| Compound | Space group | System | Method | Result |
|---|---|---|---|---|
| W4Se5S3 | Cm | biaxially strained by -1.2% in the (100) plane | HSE06+D3(BJ) | calculated band gap Eg 1.36 eV |
| VW3CN3 | P3m1 | - | DFT (PBEsol) | atomic volume 9.8 Å3/atom |